Computed values

SG4 predicts that a neutral Cu vacancy defect (site 4 of 4) in SnIn$_3$Cu$_8$ (space group Cm, monoclinic) (supercell size: 36 atoms) has a N(E) within ~0.4 eV of E$_F$ of 0.255 states/eV per atom.
GGA-PBEsol gives a neutral Ga vacancy (next to 3 As and 1 Te) in Ga5As3Te3 (space group Pmm2) (66-atom cell) a N(E) within ~0.4 eV of E$_F$ of 0.120 states/eV per atom.
GGA-PBEsol predicts that NiNb$_8$ (space group I4/mmm, tetragonal) has a N(E) within ~0.4 eV of E$_F$ of 0.998 states/eV per atom.
rev-vdW-DF2 gives a neutral Al vacancy defect (10-fold site) in Al$_9$Co$_2$Y$_3$ (space group Immm, orthorhombic) (supercell size: 28 atoms) a N(E) within ~0.4 eV of E$_F$ of 0.510 states/eV per atom.